Computed values

Mo2SSe3 (P3m1), neutral antisite Se on the S sublattice, 24-atom supercell, elemental reference states | PBE+D3(BJ) | defect formation energy 0.45 eV
Li6LaYBi4 (P2/m), neutral Li self-interstitial, 24-atom supercell, elemental reference states | PW91 | defect formation energy 0.71 eV
KCaCO3F (P-6m2), neutral Ca self-interstitial, 28-atom supercell, elemental reference states | DFT-PBEsol (remark: doubtful: it includes the strain energy of another functional's geometry) | defect formation energy 1.43 eV
Cu2O (Pn-3m), neutral O vacancy, 24-atom cell, O-rich | MACE-MPA-0 (machine-learned potential) | defect formation energy 2.33 eV
SnPtS4 (Imma), neutral O at an interstitial site, 24-atom supercell, elemental reference states | MACE-MPA-0 (machine-learned potential) | defect formation energy -0.84 eV
Ba3HfNb2O9 (P4/mmm), neutral missing O atom (site 4 of 4), 30-atom supercell, elemental reference states | DFT-PBEsol | defect formation energy 6.75 eV
Ag3CuI4 (P-43m), neutral missing Cu atom, 32-atom supercell, elemental reference states | DFT-PBE | defect formation energy 0.07 eV
NiTi2 (Fm-3m), neutral antisite Ni on the Ti sublattice, titanium-rich, 24 atoms/cell | PET-OMat-S (machine-learned potential) | defect formation energy -0.62 eV
Föppl-structure lithium peroxide, neutral missing O atom, oxygen-rich, 32 atoms/cell | MACE-MPA-0 (machine-learned potential) | defect formation energy 1.03 eV
Y3Sc2InN6 (Pmm2), neutral N self-interstitial, 24-atom supercell, elemental reference states | DFT-PBEsol | defect formation energy 1.85 eV
CoNiAl2 (P21), neutral antisite Ni on the Co sublattice, 32-atom supercell, elemental reference states | DFT-PBEsol | defect formation energy -0.41 eV
H4NF (P63mc), neutral missing H atom (site 1 of 2), 36-atom supercell, elemental reference states | PBE+D3(BJ) (remark: doubtful: it includes the strain energy of another functional's geometry) | defect formation energy 3.09 eV
Pb2STe (R-3m), neutral Li at an interstitial site, 28-atom supercell, elemental reference states | PET-MAD-S 1.6 (machine-learned potential) | defect formation energy -0.72 eV
HfTiSe2Te2 (P3m1), neutral Te-on-Se antisite (next to 3 Ti), 24-atom cell, from the pure elements | r²SCAN+D3(BJ) | defect formation energy 0.73 eV
Ga3Al3As5Sb (P3m1), neutral missing Ga atom (next to 3 As and 1 Sb), 48-atom supercell, elemental reference states | PW91 (remark: doubtful: it includes the strain energy of another functional's geometry) | defect formation energy 2.14 eV
MoSSe (P-6m2), neutral S vacancy, 24-atom cell, from the pure elements | vdW-DF-cx (remark: doubtful: it includes the strain energy of another functional's geometry) | defect formation energy 3.54 eV